Simulation summary

r2SCAN+rVV10 predicts that diamond(100)-(2×1), with one H on each dimer atom, after replacing 7.9 H per nm² by Cl (A = 1.01 nm² per surface cell) (remark: this method missed its lab check on level shifts) has an E$_{HOMO}$ of the slab's top half (vs. vacuum level) of -6.58 eV and a lowest unoccupied state in the upper half of the slab, referenced to the vacuum level of -1.58 eV.